clean (10-10) surface of AlN, surface Al atom (bonded to 3 N, and to N of the adsorbate; 0.1 Å below the adsorbate-free surface's top heavy atom; one of 2 alike) beside intact adsorbed N2H4, 1.08 nm⁻² coverage
functional: r²SCAN ΔSCF on r²SCAN+rVV10 geometries
remark: its lab check passed, but had no case like this
binding energy offset of the aluminum 2p3/2 photoemission peak from the substrate's own peak: 0.48 eV
initial-state component of the Al 2p3/2 binding energy shift with respect to the substrate line: 0.29 eV
Al 2p3/2 final-state shift vs. the substrate line: 0.19 eV

clean amorphous Al2O3, surface Al atom (bonded to 4 O, and to F of the adsorbate; 1.1 Å below the adsorbate-free surface's top heavy atom) beside reacted WF6 (split into F5W (on Al and O) and F (on Al)), 0.90 nm⁻² coverage
functional: r²SCAN ΔSCF on r²SCAN+rVV10 geometries
remark: its lab check passed, but had no case like this; one small patch, and a learned potential made the glass; other products may be lower
binding energy offset of the aluminum 2p3/2 photoemission peak from the substrate's own peak: 0.49 eV
initial-state component of the Al 2p3/2 binding energy shift with respect to the substrate line: 0.31 eV
Al 2p3/2 final-state shift vs. the substrate line: 0.18 eV

bare Co(0001), Al atom (bonded to 2 C, and to 3 Co of the surface) of intact adsorbed AlEt3, coverage 1.19 per nm²
functional: RPBE ΔSCF on r²SCAN+rVV10 geometries
remark: not checked against measurements; partly dissociated, with a bond stretched by over 18%; at best metastable, as a reacted form is lower
core-level Al 2p3/2 binding-energy shift (relative to Al bonded to 3 C in gaseous AlEt3, after adding the adsorbate-free surface's work function): -1.66 eV

silicon (100) surface in the 2×1 reconstruction with one chlorine atom bonded to each dimer atom, Al atom (in CH4Al; bonded to H and C, and to 2 Cl of the surface) of reacted AlHMe2 (split into CH4AlCl (with Cl from the slab, on Cl) and CH3 (on Si)), 0.85 nm⁻² coverage
functional: r²SCAN ΔSCF on r²SCAN+rVV10 geometries
remark: not checked against measurements; other products may be lower
core-level Al 2p3/2 binding-energy shift (relative to Al bonded to H and 2 C in gaseous AlHMe2): -0.94 eV
initial-state part of the Al 2p3/2 shift (relative to Al bonded to H and 2 C in gaseous AlHMe2): 0.75 eV
final-state (screening) part of the Al 2p3/2 shift (relative to Al bonded to H and 2 C in gaseous AlHMe2): -1.69 eV

clean (0001) surface of ruthenium, Al atom (bonded to C and 2 Cl, and to 3 Ru of the surface) of intact adsorbed AlMeCl2, 0.99 nm⁻² coverage
functional: RPBE ΔSCF on r²SCAN+rVV10 geometries
remark: not checked against measurements; at best metastable, as a reacted form is lower
core-level Al 2p3/2 binding-energy shift (relative to Al bonded to C and 2 Cl in gaseous AlMeCl2, after adding the adsorbate-free surface's work function): -3.43 eV

gaseous dichloro(methyl)aluminium (AlMeCl2), Al atom (bonded to C and 2 Cl), isolated molecule
functional: all-electron r²SCAN ΔSCF on r²SCAN+rVV10 geometries
remark: its lab check passed, but lacked some of these elements
shift in Al 2p3/2 core ionisation energy relative to aluminum attached to 3 Cl in AlCl3 gas: -1.07 eV